First-principles data

PBEsol predicts that interfacial C at coincident Rh(111)/w-AlN(000-1) (N-terminated) (one impurity atom per 0.75 nm², near-coincidence match of 4:3 surface cells, in-plane rotation 30°, misfit accommodated by straining AlN -0.1% and -0.1%) (remark: the same calculation in r2SCAN missed its lab check; an idealized interface, with no sites tried inside the AlN; includes a transfer of charge that parted faces wouldn't have) has a Rice-Wang change in the work of separation per solute atom (negative if embrittling) (solute on the AlN fracture surface) of -2.78 eV.
PBEsol gives Mn substituting for Ni at the (011) twin boundary in MnP-type NiSi (one solute atom per 0.66 nm²) (remark: not checked against measurements) a Rice-Wang change in the work of separation per solute atom (negative if embrittling) (solute at its most stable site on either fracture surface) of 0.45 eV.